Formula & Case & Functional & Remark & Initial-state Zn 1s core-level binding energy shift relative to the Zn average in the defect-free film [eV] & Initial-state Zn 1s core-level shift (CLS) from the same atom's binding energy in the pristine structure [eV] \\
\hline
InGaZnO$_{4}$ in the amorphous phase & Zn atom (bonded to 4 O; 3.83 Å from the defect) (the higher in shift of 2 such) at an O vacancy holding two H (charge +2; as one H on metal and a hydroxyl; the missing O was bonded to 3 In and 1 Ga; nearest metals In at 2.1 Å, In at 2.2 Å, Ga at 2.3 Å, In at 2.4 Å and Ga at 3.4 Å) & r²SCAN & not checked against measurements; a learned potential made the glass; without the cell's charged background, about 0.2 eV higher per unit of positive charge; with the core hole its sign may differ & 0.70 & -0.04 \\